{"compound": "monoclinic HfO2", "space_group": "P21/c", "system": "Ta on Hf's site next to Zr on Hf's site, charge 0, spin 1/2, about C1 symmetry, nucleus: Ta with 7 O at 2.01 to 2.23 Å, part of the defect and with the most spin", "method": "hybrid DFT (HSE06)", "remark": "transition-metal guests' couplings missed their lab check; much of the isotropic part may be the PAW potential's error; the PAW potential made test molecules' isotropic parts too large; the orbital term is left out, and may be large; the isotropic part lacks core polarization; in a test radical the isotropic part was over 25% off the all-electron value", "isotropic hyperfine coupling constant of ¹⁸¹Ta [MHz]": -460}